DFT results

constrained RPA (on r2SCAN's bands without spin) run on alpha-VSr2O4, bands: r2scan finished: Hubbard parameter U of the frontier d bands in the constrained random-phase approximation = 3.7 eV, JH (cRPA, frontier d bands) = 0.42 eV, correlation strength U/W of the frontier d bands from constrained RPA = 1.50, energy cost of moving an electron between two ions divided by the hopping broadening of its orbitals = 1.40